First-principles data

Calculations on orthorhombic AlIn₄P₃Sb₂ (space group No. 44) with r2SCAN yield a mixing energy relative to In₅P₃Sb₂ and Al₅P₃Sb₂ in the Imm2 structure of -2.462 meV atom⁻¹.